First-principles data

With r2SCAN, we obtain for S incorporated on the I sublattice (2-fold site) in a sheet of PdTeI2 (25% S-doped) (remark: doubtful) a work function φ of 6.20 eV.